DFT results

formula; symmetry; functional; remark; heat of formation [eV per atom]
rhombohedral PbHgTe2; R-3m; r²SCAN; -; -0.24
MnCo2; P-3m1; r²SCAN; doubtful: it includes the strain energy of another functional's geometry; 0.44
monoclinic Y3Sc4GaN8; Pm; PW91; doubtful: it includes the strain energy of another functional's geometry; -1.59
orthorhombic WRe3O12; Pmm2; BLYP; doubtful: it includes the strain energy of another functional's geometry; -1.76
monoclinic NbPtSe4; P2/m; PBE; doubtful: it includes the strain energy of another functional's geometry; -0.47
monoclinic Cd7SSe2Te4; Cm; SevenNet-0 (machine-learned potential); -; -0.54
tetragonal CsLaCrO4; P4/nmm; PBE+U; -; -2.64
trigonal ordered CuIn0.5Al0.5O2; P-3m1; RPBE; doubtful: it includes the strain energy of another functional's geometry; -1.35
orthorhombic NaZnVO4; Cmcm; rev-vdW-DF2; doubtful: it includes the strain energy of another functional's geometry; -2.17
trigonal Pt4ZrSe10; P-3m1; PBE; doubtful: it includes the strain energy of another functional's geometry; -0.55
tetragonal GeBiSbSe4; I-4m2; LDA; -; -0.13
tetragonal Zr2Ge2SO; P4mm; MACE-MPA-0 (machine-learned potential); -; -1.25
HfTa3Si8; Amm2; PBE; -; -0.33
monoclinic MgGeSi2O7; C2; MACE-MPA-0 (machine-learned potential); -; -2.60
LiIn3O2; R-3m; PBEsol; -; -0.71
tetragonal IrCoAl2; P4/mmm; PBEsol; -; -0.76